First-principles data

crystal & space group & method & N(E) within ~0.2 eV of E_F [states/eV per atom] \\
\hline
hexagonal InVP₂Br₂ & P6̄m2, No. 187 & revPBE & 0.583 \\
C54 titanium disilicide & Fddd, No. 70 & LDA & 0.377 \\